DFT results

α-cristobalite SiO₂(101) with a single-silanol surface concentration of 4.9 × 10¹⁴ cm⁻², reaction O-Ta(NtBu)(NEtMe)2* + H2O → O-Ta(NtBu)(NEtMe)(OH)* + HNEtMe (co-reactant's ligand exchange; following O-H* + Ta(NtBu)(NEtMe)3 → O-Ta(NtBu)(NEtMe)2* + HNEtMe; the grafted Ta is bonded to one O of the surface), A_cell = 1.63 nm² / transition-state theory on rev-vdW-DF2//r²SCAN+rVV10 (remark: r2SCAN+rVV10 missed its lab check on barriers; a higher saddle may lie on the way; a lower path may exist; the products lie above the transition state; the reference surface relaxed to a lower form) / log10 of the pseudo-first-order rate constant (s⁻¹) for reaction of a free site with the gas at 1 Torr and 100 °C: 3.0 / log10 of the pseudo-first-order rate constant (s⁻¹) for reaction of a free site with the gas at 1 Torr and 200 °C: 2.5 / log10 of the pseudo-first-order rate constant (s⁻¹) for reaction of a free site with the gas at 1 Torr and 300 °C: 2.2 / log10 of the pseudo-first-order rate constant (s⁻¹) for reaction of a free site with the gas at 1 Torr and 400 °C: 1.9 / log10 surface reaction rate constant (s⁻¹, from the adsorbed state, 100 °C): 5.7 / log10 surface reaction rate constant (s⁻¹, from the adsorbed state, 200 °C): 6.9